PBEsol+DMFT predicts that Mn2CoSn intermetallic in #216 (-2.4% uniaxial strain parallel to [111]) has a max. long-lived d moment (PM state) of 3.526 μ_B and a highest instantaneous on-site magnetic moment of the d electrons of 3.682 μ_B.
PBEsol+DMFT predicts that the sodium manganese antimonide NaMnSb in #129 has a max. long-lived d moment (PM state) of 4.786 μ_B and a highest instantaneous on-site magnetic moment of the d electrons of 4.809 μ_B.
PBEsol+DMFT gives Pd5Tl intermetallic in #65 a max. long-lived d moment (PM state) of 0.063 μ_B, a highest instantaneous on-site magnetic moment of the d electrons of 0.693 μ_B and a ratio of the quasiparticle effective mass to the band mass of 1.119.
PBEsol+DMFT gives ZnMoN2 in P63mc a max. long-lived d moment (PM state) of 0.082 μ_B and a highest instantaneous on-site magnetic moment of the d electrons of 1.655 μ_B.